Crystal, Symmetry, System, Method, Result
Co4Pt, I4/m, -, DFT-r2SCAN, 3d orbital population per Co atom (occupied states) 7.7; Co 3d-band center vs. E_F (occupied states) -2.89 eV; 5d orbital population per Pt atom (occupied states) 9.0; Pt 5d-band center vs. E_F (occupied states) -4.25 eV
Ra2CeIrO6, Fm-3m, -, DFT-r2SCAN, unscreened free-electron (Drude) plasma energy 1.83 eV; lowest-energy plasmon 0.71 eV; width of the transparency window above the plasmon 0.46 eV; solar-weighted absorptance of an optically thick sample 80 %; fraction of daylight transmitted by a 10-nm-thick film 78 %; average imaginary part of the interband relative permittivity (800–2500 nm) 1.3
MgP4O11, Cmce, -, r²SCAN shifted to the HSE06 gap, refractive index along the a axis at 589 nm 1.52; refractive index n along [010] at λ = 589 nm 1.55; refractive index at 589 nm for light polarized along c 1.55
Na2CeMnCl8, P2/m, -, r²SCAN+U+rVV10, absolute value of the nuclear quadrupole coupling constant of manganese 57.7 MHz; highest nuclear quadrupole resonance frequency of manganese 17.1 MHz
La6CO5, C2/m, -, DFT-r2SCAN, C46 16.0 GPa
Ca4ScZn5, P4/mmm, -, DFT-r2SCAN, 3d orbital population per Sc atom (occupied states) 2.2; Sc 3d-band center vs. E_F (occupied states) -1.40 eV; 3d orbital population per Zn atom (occupied states) 10; Zn 3d-band center vs. E_F (occupied states) -7.17 eV
Sc4IrZnGa2, R-3m, -, DFT-r2SCAN, R(450 nm) 46 %; R(550 nm) 48 %; R(633 nm) 49 %; R(650 nm) 50 %
PrTbH2Cl4, P-6m2, -, r²SCAN+rVV10, NN Pr–H separation 2.22 angstrom; NN Tb–H separation 2.22 angstrom; NN Tb–Cl separation 2.81 angstrom; NN Pr–Cl separation 2.88 angstrom
AmV(PO4)2, C2/m, -, DFT-HSE06, calculated band gap 2.67 eV
CrIrPt2, P4/mmm, -, DFT-r2SCAN, formation energy from the elements -0.24 eV per atom
SrYbF5, C2/c, -, DFT-HSE06, calculated band gap 6.58 eV
Pu3BiH3, Pm-3n, -, DFT-r2SCAN, "unsigned on-site spin magnetic moment (Pu, w/ SOC) 4.35 μ_B; unsigned on-site spin magnetic moment (Bi, w/ SOC) 0.17 μ_B; total spin magnetization with SOC 17.52 μB per formula unit"
CrFe2Ir, I-4m2, -, DFT-r2SCAN, "unsigned on-site spin magnetic moment (Cr, w/ SOC) 2.78 μ_B; unsigned on-site spin magnetic moment (Fe, w/ SOC) 2.96 μ_B; unsigned on-site spin magnetic moment (Ir, w/ SOC) 0.42 μ_B; total spin magnetization with SOC 3.17 μB per formula unit"
TmOsB4, Pbam, -, DFT-r2SCAN, real relative permittivity (n² − k²) at 633 nm 9.1; imaginary part of the dielectric function at 633 nm 11
LaMn4As12, Im-3, -, DFT-r2SCAN, ⟨V_Bader⟩(La) 21.1 Å^3; ⟨V_Bader⟩(Mn) 11.6 Å^3; ⟨V_Bader⟩(As) 21.6 Å^3
ScPtGe, P-62m, -, DFT-r2SCAN, perceptual lightness L* 75; CIE a* 0.00; colour coordinate b* -4; colour coordinate C* (CIELAB) 4
LiSrSnN, I4mm, 119Sn Mössbauer spectroscopy, DFT-r2SCAN, Sn Mössbauer isomer shift with respect to CaSnO3 or SnO2 2.10 mm/s; tin quadrupole splitting Δ 1.33 mm/s; principal EFG component V_zz at the Sn site -16.1 ×10²¹ V/m²; asymmetry parameter of the electric field gradient at Sn 0.00
BaCu3Zn2, Cmcm, -, DFT-r2SCAN, G 26.0 GPa; E 69.1 GPa; Poisson ratio 0.33; crystal density 6.98 g/cm³; bulk modulus B 66.6 GPa; universal anisotropy 0.54
CaAg6Au6, Immm, -, DFT-r2SCAN, shortest Au–Au bond length 2.74 angstrom; NN Ag–Au separation 2.77 angstrom; shortest Ag–Ag bond length 2.79 angstrom; NN Ca–Ag separation 3.36 angstrom
CsSr2IO6, R3, -, r²SCAN shifted to the HSE06 gap, long-wavelength refractive index 1.75; ε_∞ 3.06; 589 nm refractive index 1.77; Δn(λ → ∞) 0.014; birefringence value (Δn) at λ = 589 nm 0.015; Abbe number (ν_d) 44
NbPd7, I4/mmm, -, DFT-r2SCAN, unscreened free-electron (Drude) plasma energy 3.81 eV; smallest principal Drude plasma energy ħω_p 3.68 eV; lowest-energy plasmon 8.51 eV; −ε′/ε″ (633 nm) 0.33; solar-weighted absorptance of an optically thick sample 33 %; fraction of daylight transmitted by a 10-nm-thick film 15 %
Sr6CuAg2, C2/m, -, DFT-r2SCAN, R(450 nm) 51 %; R(550 nm) 70 %; R(633 nm) 74 %; R(650 nm) 73 %
Li3UTe4, P2/c, -, r²SCAN+rVV10, "effective hole mass m_h parallel to [101] 0.53 m_0; m*_h,b 0.59 m_0; effective hole mass m_h parallel to [10−1] 16 m_0"
Y3RhSn3Ge2, P-62m, -, DFT-r2SCAN, mean Bader charge on yttrium atoms 1.62 e; mean Bader charge on rhodium atoms -1.17 e; mean Bader charge on tin atoms -0.29 e; mean Bader charge on germanium atoms -1.41 e